DFT results

r2SCAN meta-GGA predicts that Y2Sc2Si3 (space group P-6m2, #187) has an average volume per atom of 25 Å^3/atom. GGA-PBE predicts that NdN (space group Fm-3m) has a lattice constant a of 5.098 Å, a volumetric mass density of 7.934 g/cm^3, an average distance from each atom to its closest neighbor of 2.549 Å and an average distance d_avg from Nd to the 6 nearest atoms of 2.549 Å. In experiments on NdN (Fm-3m), a = 5.14 Å (NaCl type) and the density is 7.69 g/cm³ (cubic, 298 K).